DFT results

Formula & Case & Method & Remark & a_iso(⁴⁵Sc) [MHz] & Anisotropic hyperfine constant b of ⁴⁵Sc (A∥ = a + 2b) [MHz] \\
\hline
Si-I & interstitial Sc atom, charge +2, spin 1/2, about C3v symmetry, nucleus: Sc with 10 Si at 2.49 to 2.83 Å, part of the defect and with the most spin & DD-PBE0 on HSE06 geometries & transition-metal guests' couplings missed their lab check; the orbital term is left out, and may be large & -14.9 & 11.2 \\